[optB86b-vdW on r2SCAN geometries] niobium boride (NbB₂) in P6/mmm, No. 191, Mgᵢ migration (remark: not checked against measurements): Em in the (001) plane = 2.55 eV, migration barrier in all three dimensions = 2.84 eV, transition-state solution energy of Mg, highest saddle, vs. elemental bulk Mg = 11.97 eV, true interstitial energy above the ground-state configuration on a host lattice site = 2.39 eV, migration barrier for purely interstitial diffusion, without occupying a host lattice site = 0.17 eV
[HSE06 ΔSCF on r2SCAN geometries] amorphous phase of In-Ga-Zn-O with 10:1:1 cation stoichiometry, O atom (neighbours Zn at 1.88 Å (which has 3 O), In at 2.18 Å (5 O), In at 2.29 Å (6 O), In at 2.36 Å (6 O); 2.85 Å from the defect) at an O vacancy (charge +2; the missing O was bonded to 2 In and 1 Zn; nearest metals In at 2.4 Å, Zn at 2.5 Å, In at 2.6 Å, In at 3.3 Å and In at 3.6 Å) (remark: not checked against measurements; a learned potential made the glass; the structure isn't a minimum in HSE06; includes a lasting rearrangement of the glass; without the cell's charged background, about 0.2 eV higher per unit of positive charge): O 1s binding energy relative to the average for oxygen in the defect-free film = 0.30 eV
[HSE06] rutile SnO2 in P42/mnm, Ta on Sn's site next to Zn on Sn's site, charge 0, spin 1/2, about Cs symmetry: total spin-up minus spin-down population of the O atoms = 1.02 electrons, total spin-up minus spin-down population of the Sn atoms = -0.01 electrons, total spin-up minus spin-down population of the Ta atoms = 0.00 electrons, total spin-up minus spin-down population of the Zn atoms = 0.00 electrons
[r2SCAN on HSE06 geometries] polar orthorhombic HfO₂ in Pca2₁, No. 29, (Zr_Hf–La_Hf) defect complex, charge 0, spin 1/2, about C1 symmetry, nucleus: Hf with 7 O at 2.02 to 2.25 Å, 2.1 Å from the atom with the most spin (remark: a lower, rearranged state exists; the electron may be partly the host's own): Voronoi spin population of the atom = -0.011 electrons
[r2SCAN+rVV10] β-Si₃N₄(0001) with surface densities of 6.0 nm⁻² for NH₂ and 6.0 nm⁻² for NH, band of the Si-N stretch of NH2 bonded to Si (2 modes per cell) at the reacting site before the step N-H* + SiMe2(NMe2)2 → N-SiMe2(NMe2)* + HNMe2, in-plane cell area of 1.5 nm² (remark: such values missed their lab check in r2SCAN+rVV10): mean harmonic wavenumber weighted by IR intensity = 837 cm-1, harmonic frequency ω of the deuterated analog (D for H) = 795 cm-1
[rev-vdW-DF2] Co(CO)₃(NO) on the Si-terminated (111) surface of CoSi₂ precovered with 8.1 H/nm², in-plane cell area 1.12 nm² (remark: the layer rearranges into a lower form than its reference): net atoms-in-molecules (AIM) charge of the adsorbate = -0.05 e, ΔWF on adsorption = -0.05 eV, ω_max of the adsorbate (harmonic) = 2069 cm-1
[PBEsol] titanium aluminum carbide (Ti₂AlC) in P6₃/mmc, No. 194, MAX phase, [11̄00] shear in the (0001) plane with the other five stress components relaxed: true shear stress τ at γ = 1.4% = 1.62 GPa, true shear stress τ at γ = 3.5% = 3.97 GPa, true shear stress τ at γ = 7% = 7.36 GPa, true shear stress τ at γ = 8.8% = 8.53 GPa, true shear stress τ at γ = 10.5% = 9.29 GPa, true shear stress τ at γ = 11.1% = 9.34 GPa
[rev-vdW-DF2] splitting of surface-bound HI into hydrogen and iodine adatoms on the (111) face of rhodium already carrying 3.0 PF₃ per square nanometer, in-plane cell area 1.01 nm² (remark: the saddle is mainly another motion than the bond's breaking): stretched I-H bond length in the TS geometry (bond breaking) = 1.67 Å, transition-state imaginary-mode wavenumber with immobile slab atoms, sign dropped = 232 cm-1, transition-state net Bader charge of the adsorbate = 0.24 e, ZPE difference between transition state and initial state = -0.03 eV
[LAK on r2SCAN geometries] amorphous indium-zinc oxide (1:5 In:Zn), Zn atom (bonded to 4 O; 3.62 Å from the defect) at an O vacancy with one H 4.0 Å away (charge -1; as H on metal; the missing O was bonded to 4 Zn; the metals nearest to the vacant site are In at 1.9 Å, Zn at 2.0 Å, Zn at 2.0 Å, Zn at 2.0 Å and In at 3.2 Å) (remark: such values missed their lab check; a learned potential made the glass; it may ionize in a larger cell; metals trap two of the electrons, and in HSE06 such forms are almost never as stable as charge +1): ⁶⁷Zn quadrupolar coupling constant C_Q = -11.3 MHz
[DD-r2SCAN] diamond cubic Si, (Oᵢ–Pt_Si) defect complex, most stable geometry for each charge state: lowest principal value of the force dipole tensor at defect charge q = +1, Fermi level at the top of the valence band (positive when it dilates the crystal) = -0.3 eV, intermediate principal component of the defect elastic dipole in charge state +1, Fermi energy at the valence-band maximum, positive for a defect that expands the host = 1.5 eV, largest principal value of the elastic dipole tensor in charge state +1 with the Fermi level at the VBM (positive for lattice expansion) = 18.7 eV
[G0W0@ωB97X-D3(BJ)//ωB97X-D3(BJ)] gaseous GeF(hmds), name: (bis(trimethylsilyl)amido)fluorogermanium (remark: not checked against measurements): binding energy of occupied level 22, counted from the highest, with levels of like energy grouped = 22.0 eV, binding energy of occupied level 23, counted from the highest, with levels of like energy grouped = 22.8 eV, binding energy of occupied level 24, counted from the highest, with levels of like energy grouped = 25.2 eV, binding energy of occupied level 25, counted from the highest, with levels of like energy grouped = 34.9 eV
[RPBE on r2SCAN geometries] vanadium aluminum carbide (V₂AlC) in P6₃/mmc, No. 194, Wᵢ migration (remark: not checked against measurements; a structure wasn't relaxed in its final electronic state): Em in the (001) plane = 1.03 eV, Em (3D), upper bound = 4.38 eV, transition-state solution energy of W, highest saddle, vs. elemental bulk W = 5.54 eV, true interstitial energy above the ground-state configuration on a host lattice site = 0.32 eV, migration barrier for purely interstitial diffusion, without occupying a host lattice site = 0.89 eV